First-principles data

| compound | case | functional | remark | result |
|---|---|---|---|---|
| cubic BN | v_B–S_N complex, charge -2, atom: S with 3 B at 1.79 Å, part of the defect | HSE06 ΔSCF on r2SCAN geometries | such values missed their lab check, which had only other elements | ΔE_B(S 2p) relative to S_N (q = +1) -3.89 eV |
| m-HfO2 | S_O–Mg_Hf complex, charge +2, on the O site with 3 Hf at 2.04 to 2.14 Å, atom: S with 2 O at 1.57 to 1.62 Å, 1 Mg at 2.34 Å and 2 Hf at 2.64 to 3.31 Å, part of the defect | r2SCAN ΔSCF | such values missed their lab check, which had only other elements | ΔE_B(S 2p) relative to S_O (q = 0) 5.55 eV; initial-state contribution to the S 2p core-level shift relative to substitutional S on the O site in charge state 0 5.10 eV; final-state contribution to the S 2p core-level shift relative to S on the O site in charge state 0 0.45 eV |